{"formula": "BF₂", "sg": "P2₁/c, monoclinic", "xc": "r2SCAN+D3(BJ)", "lowest zone-center optical phonon frequency (negative if imaginary) [cm^-1]": 45.77}
{"formula": "CaMgTl₂I₆", "sg": "Pm, monoclinic", "xc": "r2SCAN+rVV10", "lowest zone-center optical phonon frequency (negative if imaginary) [cm^-1]": 23.73}